formula & system & functional & remark & ¹⁷O isotropic hyperfine coupling constant [MHz] & ¹⁷O hyperfine principal value (smallest in magnitude) [MHz] & intermediate-magnitude principal value of the ¹⁷O hyperfine tensor [MHz] & principal value of A(¹⁷O) with the largest magnitude [MHz] \\
\hline
indium gallium oxide (amorphous, 1 In per 5 Ga) & O atom (neighbours Ga at 1.89 Å (which has 4 O), Ga at 1.92 Å (5 O), Ga at 2.07 Å (4 O); 2.68 Å from the defect) at an O vacancy with one H 3.3 Å away (charge 0; as H on metal; the missing O was bonded to 3 Ga; the metals nearest to the vacant site are Ga at 1.4 Å, Ga at 1.8 Å, Ga at 2.2 Å, Ga at 3.2 Å and Ga at 3.6 Å) & LAK on r²SCAN geometries & not checked against measurements; a learned potential made the glass; this form is never the stable one in HSE06 & -82.0 & -71.0 & -71.0 & -103 \\
indium zinc oxide (amorphous, 2 In per 1 Zn) & O atom (neighbours Zn at 2.00 Å (which has 4 O), In at 2.08 Å (3 O), In at 2.10 Å (4 O); 3.73 Å from the defect) at an O vacancy holding one H (charge 0; as H on metal; the missing O was bonded to 2 In and 2 Zn; nearest metals Zn at 1.8 Å, Zn at 2.1 Å, In at 2.5 Å, In at 2.8 Å and In at 3.1 Å) & LAK on r²SCAN geometries & not checked against measurements; a learned potential made the glass; it may ionize in a larger cell; this form is never the stable one in HSE06 & -74.0 & -59.0 & -59.0 & -103 \\
amorphous In-Ga-Zn oxide (In:Ga:Zn = 4:1:1) & O atom (neighbours In at 2.15 Å (which has 4 O), In at 2.22 Å (5 O), In at 2.27 Å (6 O), In at 2.31 Å (6 O); 2.85 Å from the defect) at an O vacancy with one H 2.9 Å away (charge 0; as H on metal; the missing O was bonded to 3 In and 1 Zn; the metals nearest to the vacant site are In at 2.1 Å, In at 2.2 Å, Zn at 2.3 Å, In at 2.3 Å and In at 3.6 Å) & LAK on r²SCAN geometries & not checked against measurements; a learned potential made the glass; it may ionize in a larger cell; this form is never the stable one in HSE06 & -47.6 & -38.3 & -38.6 & -65.7 \\
amorphous InGaZnO_x (In/Ga/Zn molar ratio 2/3/1) & O atom (neighbours Ga at 1.87 Å (which has 4 O), In at 2.10 Å (4 O), In at 2.25 Å (6 O); 3.1 Å from the defect) at an O vacancy with one H 3.3 Å away (charge 0; as H on metal; the missing O was bonded to 2 In, 1 Ga and 1 Zn; the metals nearest to the vacant site are In at 1.9 Å, In at 2.0 Å, In at 2.6 Å, In at 2.8 Å and Ga at 3.4 Å) & LAK on r²SCAN geometries & not checked against measurements; a learned potential made the glass; this form is never the stable one in HSE06 & -76.0 & -60.0 & -60.0 & -108 \\
amorphous-phase Ga2O3 & O atom (neighbours Ga at 1.87 Å (which has 4 O), Ga at 1.88 Å (4 O), Ga at 1.89 Å (3 O); 3.6 Å from the defect) at an O vacancy holding one H (charge 0; as H on metal; the missing O was bonded to 3 Ga; nearest metals Ga at 1.9 Å, Ga at 2.1 Å, Ga at 2.3 Å, Ga at 3.1 Å and Ga at 3.1 Å) & LAK on r²SCAN geometries & not checked against measurements; a learned potential made the glass; this form is never the stable one in HSE06 & -99.0 & -90.0 & -91.0 & -117 \\
indium gallium oxide (amorphous, 1 In per 2 Ga) & O atom (neighbours Ga at 1.88 Å (which has 3 O), Ga at 1.96 Å (5 O), Ga at 2.13 Å (6 O), In at 2.30 Å (6 O); 3.51 Å from the defect) at an O vacancy holding one H (charge 0; as H on metal; the missing O was bonded to 1 In and 2 Ga; nearest metals Ga at 1.8 Å, Ga at 1.9 Å, In at 2.5 Å, In at 3.3 Å and Ga at 3.4 Å) & HSE06 on r²SCAN geometries & not checked against measurements; a learned potential made the glass; this form is never the stable one in HSE06 & -51.6 & -41.9 & -42.3 & -70.7 \\
amorphous InGaZnO4 of low density (5.24 g/cm³) & O atom (neighbours Zn at 2.02 Å (which has 4 O), In at 2.07 Å (6 O), Zn at 2.14 Å (5 O), In at 2.18 Å (4 O); 5.28 Å from the defect) at an O vacancy holding one H (charge 0; as H on metal; the missing O was bonded to 2 Ga and 1 Zn; nearest metals Ga at 1.7 Å, Zn at 2.0 Å, Ga at 2.3 Å, Zn at 3.0 Å and Zn at 3.4 Å) & LAK on r²SCAN geometries & not checked against measurements; a learned potential made the glass; it may ionize in a larger cell; this form is never the stable one in HSE06 & -68.3 & -54.7 & -54.8 & -95.3 \\
gallium zinc oxide (amorphous, 5 Ga per 1 Zn) & O atom (neighbours Ga at 1.84 Å (which has 4 O), Ga at 1.86 Å (3 O), Zn at 2.00 Å (4 O); 2.42 Å from the defect) at an O vacancy holding one H (charge 0; as H on metal; the missing O was bonded to 2 Ga and 1 Zn; nearest metals Ga at 1.8 Å, Zn at 2.0 Å, Ga at 2.2 Å, Ga at 2.6 Å and Ga at 2.8 Å) & LAK on r²SCAN geometries & not checked against measurements; a learned potential made the glass; it may ionize in a larger cell; this form is never the stable one in HSE06 & -47.3 & -38.1 & -38.3 & -65.4 \\
amorphous In-Ga-Zn oxide (In:Ga:Zn = 1:2:1) & O atom (neighbours Ga at 1.91 Å (which has 5 O), Ga at 2.14 Å (3 O), In at 2.16 Å (5 O), In at 2.26 Å (5 O); 3.78 Å from the defect) at an O vacancy holding one H (charge 0; as H on metal; the missing O was bonded to 2 Ga and 1 Zn; nearest metals Ga at 1.7 Å, Ga at 1.9 Å, Zn at 2.6 Å, Ga at 3.0 Å and Ga at 3.2 Å) & HSE06 on r²SCAN geometries & not checked against measurements; a learned potential made the glass; it may ionize in a larger cell; this form is never the stable one in HSE06 & -76.0 & -67.6 & -67.9 & -92.5 \\
gallium zinc oxide (amorphous, 2 Ga per 1 Zn) & O atom (neighbours Ga at 1.81 Å (which has 4 O), Zn at 1.88 Å (4 O), Ga at 1.88 Å (3 O); 2.51 Å from the defect) at an O vacancy with one H 3.0 Å away (charge 0; as H on metal; the missing O was bonded to 2 Ga and 2 Zn; the metals nearest to the vacant site are Ga at 1.9 Å, Zn at 2.1 Å, Ga at 2.1 Å, Zn at 3.2 Å and Ga at 3.2 Å) & r²SCAN & not checked against measurements; a learned potential made the glass; this form is never the stable one in HSE06 & -21.8 & -14.5 & -14.8 & -36.0 \\
amorphous InGaZnO_x (In/Ga/Zn molar ratio 5/1/3) & O atom (neighbours Ga at 1.86 Å (which has 4 O), Zn at 1.97 Å (4 O), In at 2.19 Å (5 O), In at 2.35 Å (6 O); 3.06 Å from the defect) at an O vacancy with one H 2.4 Å away (charge 0; as H on metal; the missing O was bonded to 2 In, 1 Ga and 1 Zn; the metals nearest to the vacant site are In at 2.0 Å, In at 2.0 Å, In at 2.6 Å, In at 3.3 Å and Ga at 3.5 Å) & HSE06 on r²SCAN geometries & not checked against measurements; a learned potential made the glass; the structure isn't a minimum in HSE06; it may ionize in a larger cell; this form is never the stable one in HSE06 & -44.0 & -35.8 & -35.8 & -60.3 \\
indium zinc oxide (amorphous, 5 In per 1 Zn) & O atom (neighbours In at 2.14 Å (which has 5 O), In at 2.15 Å (3 O), Zn at 2.19 Å (5 O), In at 2.34 Å (6 O); 3.02 Å from the defect) at an O vacancy holding one H (charge 0; as H on metal; the missing O was bonded to 4 In; nearest metals In at 1.8 Å, In at 2.4 Å, In at 2.7 Å, In at 2.7 Å and Zn at 3.4 Å) & LAK on r²SCAN geometries & not checked against measurements; a learned potential made the glass; it may ionize in a larger cell; this form is never the stable one in HSE06 & -35.9 & -27.5 & -27.8 & -52.5 \\
gallium zinc oxide (amorphous, 1 Ga per 5 Zn) & O atom (neighbours Zn at 1.94 Å (which has 4 O), Zn at 1.95 Å (3 O), Zn at 2.00 Å (4 O), Zn at 2.09 Å (5 O); 3.69 Å from the defect) at an O vacancy holding one H (charge 0; as H on metal; the missing O was bonded to 5 Zn; nearest metals Zn at 2.0 Å, Zn at 2.2 Å, Zn at 2.2 Å, Zn at 2.4 Å and Zn at 2.5 Å) & r²SCAN & not checked against measurements; a learned potential made the glass; it may ionize in a larger cell; this form is never the stable one in HSE06 & -67.8 & -58.3 & -58.6 & -86.4 \\